First-principles data

Task: estimate the DFT-PBE result for hexagonal CaZrIr₆Si₄ in P6/mmm, No. 191.
Answer: heat of formation -0.7 eV atom⁻¹